{"compound": "Mg2CrFeAl2O8", "space_group": "#44", "method": "hybrid DFT (HSE06)", "remark": "not the ground state", "magnetic moment [Bohr magnetons per atom]": 0.57}
{"compound": "MgMoN2", "space_group": "#194", "system": "Ge on the Mo site, with 25% germanium", "method": "DFT (r2SCAN)", "avg. dopant–NN distance (6 neighbors) [Å]": 2.024, "volumetric strain based on volume per atom [%]": -0.464}
{"compound": "CaRhZn", "space_group": "Pnma", "system": "(110) surface, 11.1 Å film", "method": "DFT (r2SCAN)", "γ_surf [J/m2]": 1.26}
{"compound": "Ta5NbRu6", "space_group": "C2/m", "system": "neutral Ru vacancy (next to 2 Nb, 5 Ru and 6 Ta), 24-atom cell", "method": "DFT (r2SCAN)", "near-Fermi-level density of states (DOS, window half-width ≈ 0.4 eV) [states/eV per atom]": 0.596}